Calculated properties

[PET-OMat-S (machine-learned potential)] Sc5As4S [I4/m, No. 87]: bulk modulus = 87 GPa
[BEEF-vdW] Rh2As2TeSe [P21, No. 4]: bulk modulus = 112 GPa
[GGA-PBEsol] Y3Mn4Sn4 [Immm, No. 71]: bulk modulus = 75 GPa
[PET-OMat-S (machine-learned potential)] Hf2MoRu [P4/mmm, No. 123]: bulk modulus = 176 GPa
[r2SCAN meta-GGA] Pd5Se [P-1, No. 2]: bulk modulus = 157 GPa
[PET-MAD-S 1.6 (machine-learned potential)] La2Ta4Si3GeC2 [I4mm, No. 107]: bulk modulus = 138 GPa
[PET-OMat-S (machine-learned potential)] In4Ga2SbP5 [C2/m, No. 12]: bulk modulus = 64 GPa
[MACE-MPA-0 (machine-learned potential)] CdHg4Se2Te3 [I-4m2, No. 119]: bulk modulus = 37 GPa
[PET-OMat-S (machine-learned potential)] zinc molybdate [C2/m, No. 12]: bulk modulus = 90 GPa
[GGA-PBEsol] AgInSeSO8 [Cm, No. 8]: bulk modulus = 36 GPa
[MACE-MPA-0 (machine-learned potential)] Mn5Ni [P-62m, No. 189]: bulk modulus = 127 GPa
[MACE-MPA-0 (machine-learned potential)] La2Pd2Pt4Ga [C2, No. 5]: bulk modulus = 124 GPa
[r2SCAN meta-GGA] MgCdSTe [Pmc21]: bulk modulus = 48 GPa
[PET-OMAD-S+D3(BJ) (machine-learned potential)] YInI6 [C2, No. 5]: bulk modulus = 17 GPa
[r2SCAN meta-GGA] Mg2Zr2Cd [I4/mmm]: bulk modulus = 68 GPa
[PET-OMat-S (machine-learned potential)] AuAg2In [I4/mmm]: bulk modulus = 86 GPa
[PET-OMat-S (machine-learned potential)] Ba6Sn3Al2In [Cm]: bulk modulus = 15 GPa
[GGA-PBEsol] Sn2GeSi2 [C2/m, No. 12]: bulk modulus = 62 GPa
[PET-OMat-S (machine-learned potential)] HfZrNb2N4 [C2/m]: bulk modulus = 263 GPa
[GGA-PBEsol] Al4GaN3As2 [P1, No. 1]: bulk modulus = 126 GPa
[SevenNet-0 (machine-learned potential)] Cd2Zn2S3Se [R3m, No. 160]: bulk modulus = 57 GPa
[GGA-PBEsol] Au3Cu2 [Immm]: bulk modulus = 166 GPa
[PET-OMat-S (machine-learned potential)] VCuAu [Ama2, No. 40]: bulk modulus = 119 GPa
[PET-OMat-S (machine-learned potential)] Ba3Pd2Cu2 [C2/m, No. 12]: bulk modulus = 32 GPa
[MACE-MPA-0 (machine-learned potential)] Zr2Nb3Fe [R-3m] (remark: doubtful: it relaxed to a cell whose proportions differ from the given one's by over 8%): bulk modulus = 137 GPa
[r2SCAN meta-GGA] SrCaW2O8 [P2, No. 3]: bulk modulus = 86 GPa
[GGA-PBEsol] CsKLi2Cd2O4 [Cm, No. 8]: bulk modulus = 49 GPa
[GGA-PBEsol] Ca2Ni2Zn [Immm]: bulk modulus = 68 GPa
[PET-OMAD-S (machine-learned potential)] W4Os8GaSn3 [I4/mmm]: bulk modulus = 266 GPa
[PET-MAD-S 1.6 (machine-learned potential)] TiTa2V3C3 [P3m1, No. 156]: bulk modulus = 204 GPa
[PET-OMAD-S (machine-learned potential)] SrCaCu2O4 [I4/mmm, No. 139]: bulk modulus = 128 GPa
[GGA-PBEsol] HfPd2Cu [Pmmn]: bulk modulus = 185 GPa